Calculated properties

indium palladium bismuth antimonide InPd4BiSb2 (Cm), Imm2-type ordering | PBEsol+DMFT | long-time d-shell moment in the paramagnet (maximum over sites) 0.016 μ_B | largest equal-time local magnetic moment of any d shell 0.711 μ_B | quasi-particle mass in units of the bare band mass 1.014